First-principles data

| formula | symmetry | theory | result |
|---|---|---|---|
| triclinic Tl₆Fe₃Br₁₄ | #1 | r²SCAN+U+rVV10 | saturation magnetization 0.062 T |
| tetragonal Ti₂FeCu | #123 | r2SCAN | saturation magnetization 0.052 T; spin polarization ratio at the Fermi level 11 % |